DFT results

MS-B86bl gives Ti2Nb2Mo2CoCu [P-4m2] a theoretical E<sub>gap</sub> of 0.00 eV.

r2SCAN+SOC predicts that the neutral In vacancy in Sr-Au-In compound Sr<sub>2</sub>AuIn<sub>6</sub> [P-3] (27 atoms per supercell) has a density of states within about 0.4 eV of the Fermi energy of 0.445 states/eV per atom.